First-principles data

ordered In₀.₂₅Ga₀.₇₅N (#38), (001) biaxial strain, ε = -2% / DFT (r2SCAN) / length of lattice vector a: 3.204 Å / b lattice parameter: 6.427 Å / c-axis lattice parameter: 9.499 Å / theoretical density: 6.453 g/cm^3 / average nearest-neighbor distance: 1.960 Å / shortest In–neighbor distance in the first coordination shell: 2.086 Å
L21 MnFe₂Si, (110) biaxial strain, ε = -1.6% / MVS / electronic density of states near the Fermi level (within about 0.2 eV): 0.918 states/eV per atom / Fermi velocity averaged over the Fermi surface: 3.116 10⁵ m/s / spin polarization near the Fermi level: -33.33 % / max. atomic spin moment m_s: 2.544 Bohr magnetons
BeCdGe₂As₄ (#82), under uniaxial strain of +2% in the [001] direction / PET-OMat-S (machine-learned potential) (remark: without LO-TO splitting) / top zone-centre optical mode: 461 cm⁻¹
Mg₂Cd₂SeTe₃ (#42) / DFT (r2SCAN) / ΔE_f: -0.88 eV atom⁻¹
Ba2SrNSb (P4/mmm), on the lattice of Ba2SrNBi / DFT (r2SCAN) / average nearest-neighbor distance: 2.928 Å / average nearest-neighbor distance at the 12-coordinate Sb site: 3.854 Å
Fe₂Pt₃Ni (#12) / rVV10 / electronic density of states near the Fermi level (within about 0.2 eV): 0.939 states/eV per atom / spin polarization near the Fermi level: -46.28 % / max. atomic spin moment m_s: 2.891 Bohr magnetons
AlInSbBi (#25), under biaxial strain of -2.4% in the (010) plane, other dimensions fixed / PET-OMAD-S+D3(BJ) (machine-learned potential) (remark: without LO-TO splitting) / top zone-centre optical mode: 326 cm⁻¹
Nb₂Mo₃ (#166) / DFT-PBEsol / lowest zone-center optical phonon frequency (negative if imaginary): 199.3 cm⁻¹
BiScS₃ (#11) / DFT-PBEsol / volume per atom: 24.7 A^3/atom
ordered AlP₀.₄As₀.₆ (#119) / DFT-PBEsol / static k value: 11.1
ordered Mo₀.₂₅W₀.₇₅Se₃ (#148) / DFT (r2SCAN) / calculated band gap E_g: 0.00 eV
SrMg₂PtIn (#107) / DFT-PBEsol / ΔE_f: -0.51 eV atom⁻¹
Mg₂TiO₄ (#12) / SCAN / ΔE_f: -3.14 eV atom⁻¹; vs measured: Mg2TiO4 (Fd-3m): formation enthalpy = -2164 kJ/mol (298 K)
RbLiWO₄ (#82), ε = -3.6% along [001], all other strain components zero / DFT-PBEsol / strain energy: 2.003 meV/atom / σ (uniaxial, tension positive): -1.037 GPa
Ta₅Mo₃ (#25) / PET-OMat-S (machine-learned potential) / G_VRH: 59.52 GPa / aggregate Young's modulus Y (VRH): 163.2 GPa / isotropic Poisson ratio (VRH): 0.371 / longitudinal sound velocity v_l (polycrystalline): 4.497 km/s / speed of sound (shear waves, polycrystal): 2.035 km/s / elastic-constant Debye temperature T_D: 264.5 K
Ca2Li2SeTeF2 (P4mm) / vdW-DF3-opt2 / electron effective mass m*: 0.39 m0